Calculations on a CaF2(110) (Fm-3m)/MoN(10-10) (P63mc) junction with r²SCAN+rVV10 (remark: this method missed its lab check) yield an electronic permittivity of the film along the normal of 2.21.